Formula; Symmetry; System; Theory; Remark; Result
Ta3W2Mo2P7; P3m1; Mn substituting for W (site 1 of 2), 1 in 6; mBEEF; doubtful: it includes the strain energy of another functional's geometry; substitution energy E_sub 0.7 eV
Bi1 Ga2 Sb1; P4̄m2, No. 115; phosphorus substitutional on bismuth (P_Bi), 1 out of 8; HSE; -; computed highest occupied to lowest unoccupied eigenvalue gap 0.000 eV
orthorhombic SiSe2; Ibam; Li substituting for Si, 1 in 12; rVV10; doubtful: the moment doesn't fit the electron count, so bands are partly filled on this k-mesh; "net μ_spin per cell 2.782 μ_B; maximum site-projected spin moment 0.256 μ_B"
PdAu4InSn2; Pm; Sb substituting for Sn (next to 6 Au, 2 In and 2 Pd), 1 in 8; GGA-PBEsol; -; average DOS within approximately ±0.4 eV of the Fermi level 0.348 states/eV per atom